RuCp2 adsorbed on Al-terminated RuAl(100) precovered with 2.5 (Cp) per nm² (lateral cell area: 1.61 nm²) was studied in rev-vdW-DF2, where its longest Ru-C bond length within the adsorbate equals 2.19 Å and its longest C-C bond length within the adsorbate equals 1.44 Å.